Computed values

crystal & case & theory & remark & adsorption energy of the reactant before it reacts (negative values mean binding) [eV] & energy change on going from the separated reactants to the separated products [eV] & ΔE_rxn from the separated reactants to the adsorbed products, prior to desorption [eV] & desorption energy of the gaseous product [eV] \\
\hline
H-terminated Si(001)-(2×1) with nonrebonded SB steps & reaction SiH4(g) + H* → SiH3* + H2(g) (exchange with a surface group; the molecule's Si atom gives one of its own H atoms to the leaving group, and takes the surface's) at a surface Si atom at a step's edge, surface supercell of 4.73 nm² & ωB97M-V//r²SCAN+rVV10 with a CCSD(T) cluster correction & not checked against measurements & -0.23 & -0.01 & -0.05 & 0.04 \\